Calculations on V_Si–Cl_C in 4H-SiC (4H polytype, charge 0, spin 1/2, on the hexagonal site of C and the quasi-cubic site of Si, about C1 symmetry, nucleus: Si with 4 C at 1.84 to 1.90 Å, 1.84 Å from the atom with the most spin, the higher in isotropic coupling's size of 2 such) with PBEsol on HSE06 geometries yield a net spin on the atom (in its Voronoi cell) of 0.006 electrons.
With DD-PBE0 on HSE06 geometries, we obtain for N_O–Mg_Hf in baddeleyite-type HfO2 (charge +2, spin 1/2, on the O site with 3 Hf at a mean 2.08 Å, about C1 symmetry, nucleus: Hf with 6 O at 2.00 to 2.26 Å and 1 N at 2.61 Å, 2.61 Å from the atom with the most spin) a net spin on the atom (in its Voronoi cell) of 0.022 electrons.
With HSE06 hybrid DFT, we obtain for an Au_Si center in Si-I (charge 0, spin 1/2, about C1 symmetry, nucleus: Si with 3 Si at 2.33 to 2.36 Å and 1 Au at 2.44 Å, with the most spin) (remark: not the lowest state that a search found; the ground state is unsure) a net spin on the atom (in its Voronoi cell) of 0.216 electrons, a net s spin on the atom (in its PAW sphere) of 0.012 electrons, a net p spin on the atom (in its PAW sphere) of 0.082 electrons and a net d spin on the atom (in its PAW sphere) of 0.001 electrons.